Calculated properties

| crystal | symmetry | case | theory | remark | net spin moment of the cell [μB] | largest spin moment on one atom [μB] |
|---|---|---|---|---|---|---|
| NaBiF2Br2 | #99 | neutral antisite Br on the Na sublattice (Br(Na)), 24-atom simulation cell, +2% equibiaxial strain parallel to (001) | DFT-LDA | - | 2 | 1.029 |
| PbCl2 | #225 | neutral Cl-site vacancy (V(Cl)), 24 atoms per supercell | GGA-PBEsol | doubtful | 0.481 | 0.021 |